Simulation summary

crystal & symmetry & system & functional & remark & result \\
\hline
Al$_{6}$WO$_{12}$(001) surface & P1 & - & r2SCAN meta-GGA & - & surface energy σ 1.54 J/m² \\
PtAg & P-6m2 & (0001) surface & r2SCAN meta-GGA & - & surface energy σ 1.25 J/m² \\
KHTe & Pbca & - & a calculation of effective masses (r2SCAN on HSE06+D3's structure, without spin-orbit coupling) & - & VB1–VB2 splitting at the VBM 0.19 eV \\
RhIrO4 & P-421m & (102) surface & r2SCAN meta-GGA & - & WF 5.52 eV \\
Re2IrAl3Ge2 & P4mm & (001) surface & r2SCAN meta-GGA & - & surface energy σ 1.62 J/m² \\
Dy$_{6}$TeO$_{12}$ & P2$_{1}$/c & - & r2SCAN meta-GGA & 4f levels left out & calculated energy gap 3.57 eV \\
Ba$_{15}$O$_{14}$ & Fmmm & - & r2SCAN meta-GGA & - & width of the transparency window above the lowest plasmon 3.52 eV; spectral width of the hyperbolic region 0.38 eV; C* value in CIELAB colour space 7; CIELAB lightness 38; a* (+ red, − green) 0.00; b* value -7 \\
TlCd$_{4}$O$_{4}$(112) surface & I4/m & - & DFT (PBEsol) & - & WF 3.64 eV \\
LiIn$_{3}$AlAs$_{3}$Se$_{2}$ & Imm2 & - & TASK & - & calculated energy gap 1.57 eV \\
PbP & I4mm & - & G0W0 from r2SCAN & - & inelastic lifetime τ of 2 eV electrons in the G0W0 approximation 18.5 fs; G0W0 electron inelastic scattering length at 2 eV 10.3 nm; G0W0 electron inelastic scattering length at 5 eV 2.3 nm; G0W0 hole lifetime at 2 eV 4.7 fs; G0W0 hole inelastic mean free path at 2 eV 4.1 nm \\
Tl$_{2}$InGaTe$_{4}$ & I$\bar{4}$2m & temperature: 300 & derived from AMSET without the carriers' screening of phonons (r2SCAN's bands fitted to HSE06's, with spin-orbit coupling), and from the phonons' Boltzmann equation (r2SCAN+rVV10) & - & maximum n-type thermoelectric figure of merit at 600 K (κ$_{L}$ scaled from 300 K) 1.90 \\
CsAlSe$_{2}$ & C2/c & - & r2SCAN meta-GGA & - & r2SCAN-calculated ε$_{inf}$ 3.63 \\
Na$_{2}$TiF$_{6}$ (sodium fluorotitanate) & R3 & - & DD-r2SCANH & - & smallest vertical gap relative to the band gap E$_{g}$, both from DD-r2SCANH 0.00 eV \\
FeRu$_{2}$Al$_{4}$Si & P4/mmm & - & r2SCAN meta-GGA & - & ΔE$_{f}$ -0.51 eV/atom \\
Ba3LaAlGeO8 & P21/m, monoclinic & - & HSE06 hybrid DFT & - & calculated energy gap 5.56 eV \\
CaHfZrN$_{3}$ & P3m1 & - & DFT (PBEsol) & - & volume 12.4 Å³ per atom \\
LaRh$_{3}$O$_{6}$ & Cmmm & - & HSE06 hybrid DFT & - & calculated energy gap 0.00 eV \\
CdIr$_{2}$Se$_{4}$ & P$\bar{3}$m1 & - & Boltzmann equation in the hybrid HSE06 & - & HSE06 BTE fraction of phonon thermal conductivity arising from intermode tunneling at room temperature 18.12 %; κ$_{ph}$ anisotropy ratio (max/min, 300 K, HSE06-BTE) 3.30; smallest principal value of the HSE06 BTE lattice thermal conductivity tensor at room temperature 0.56 W/m·K; average fractional linewidth Γ/ω at room temperature from the HSE06 phonon BTE 4.40 %; average lattice thermal conductivity at room temperature from the Boltzmann transport equation (HSE06) 1.43 W/m·K; directionally averaged HSE06 κ$_{L}$ at room temperature with 50 nm grains 1.1 W/m·K \\
Ti$_{8}$NbGa$_{2}$SbH$_{3}$(001) surface & P4/mmm & - & r2SCAN meta-GGA & - & surface energy σ 1.56 J/m² \\
AuAlSnTe$_{4}$ & I$\bar{4}$ & - & HSE06+D3 & - & ΔE$_{f}$ -0.25 eV/atom \\
ZnMo$_{3}$Te$_{4}$ & P$\bar{1}$ & - & r2SCANh & - & calculated energy gap 1.30 eV \\
CuAuSe$_{3}$S & P2$_{1}$/m & - & HSE06 hybrid DFT & - & lattice contribution to the a-axis thermal conductivity at room temperature (HSE06 + BTE) 1.69 W/m·K; BTE-calculated LTC along the b axis at room temperature using HSE06 4.18 W/m·K; phonon thermal conductivity along c at room temperature from Boltzmann transport calculations with the HSE06 hybrid functional 4.56 W/m·K; MFP below which phonons contribute 50% of κ$_{lat}$ at room temperature (HSE06, BTE) 55.9 nm; average isotopically pure lattice thermal conductivity at room temperature (BTE, HSE06) 3.55 W/m·K; 4-phonon scattering normalised by total scattering for heat-transporting modes at room temperature (phonon Boltzmann equation, HSE06 hybrid DFT) 8.2 % \\
MgCo$_{2}$MnO$_{6}$ & R3 & temperature: 300 & r2SCAN+U & without scattering by spins & phonon thermal conductivity κ$_{ph}$ in the direction where it is highest, from the Boltzmann equation with r2SCAN+U at room temperature 35.77 W/m·K; average lattice thermal conductivity of the isotopically pure crystal at room temperature (BTE, r2SCAN+U) 34.70 W/m·K; lattice thermal conductivity along the a axis at room temperature from the Boltzmann transport equation with r2SCAN+U 33.76 W/m·K; r2SCAN+U phonon thermal conductivity in the b direction at room temperature from the Boltzmann transport equation 33.76 W/m·K; c-axis lattice thermal conductivity at room temperature from the Boltzmann transport equation with r2SCAN+U 35.77 W/m·K \\
HfTi$_{3}$TaN$_{5}$ & Imm2 & - & r2SCAN meta-GGA & - & shear modulus μ 179 GPa; Young's modulus of elasticity 447 GPa \\